First-principles data

rutile TiO2 with 1 La for Ti and 1 interstitial Li in 16 formula units, lowest arrangement found, stress-free, space group P1; r2SCAN+rVV10 (remark: not checked against measurements; the rutile cell is partly reconstructed; the rutile cell can't hold a distortion that may lower it); proportion of the valence band edge derived from oxygen states 0.98; Ti contribution to the conduction band minimum 0.94; O contribution to the conduction band minimum 0.06
(Sc + Mo)-doped rutile TiO₂ (16-f.u. cell, Ti sites substituted with 2 Sc and 1 Mo), lowest-energy configuration found, zero stress, space group Fmm2; r2SCAN+rVV10 (remark: not checked against measurements; the rutile cell can't hold a distortion that may lower it; functionals give different space groups); proportion of the valence band edge derived from oxygen states 0.97; Ti contribution to the conduction band minimum 0.44; Mo contribution to the conduction band minimum 0.39; O contribution to the conduction band minimum 0.16
perovskite BaTiO3 with 1 Sc for Ti and 1 Nb for Ti in 8 formula units, lowest arrangement found, stress-free, space group Cm; r2SCAN+rVV10 (remark: not checked against measurements); proportion of the valence band edge derived from oxygen states 0.99; Ti contribution to the conduction band minimum 0.68; Nb contribution to the conduction band minimum 0.21; O contribution to the conduction band minimum 0.09
rock-salt MgO with 1 B for Mg and 1 N for O in 16 formula units, lowest arrangement found, stress-free, space group Cm; r2SCAN+rVV10 (remark: not checked against measurements); proportion of the valence band edge derived from oxygen states 0.51; proportion of the valence band edge derived from nitrogen states 0.44; proportion of the valence band edge derived from magnesium states 0.05; O contribution to the conduction band minimum 0.46; Mg contribution to the conduction band minimum 0.41; B contribution to the conduction band minimum 0.08